Computed values

Q: What does r2SCAN give for neutral lithium in an interstitial position (Li_i) in rhombohedral Y6VO12 (R-3) (38-atom cell, from the pure elements)?
A: The formation energy is -3.39 eV.